First-principles data

Pb$_3$BeS$_4$ (No. 121) by DFT-r2SCAN => average volume per atom 28.8 Å³ per atom
AlInSc$_3$N$_5$ (No. 160), +1.5% biaxial strain in the (10-10) plane by DFT-r2SCAN => average volume per atom 11.3 Å³ per atom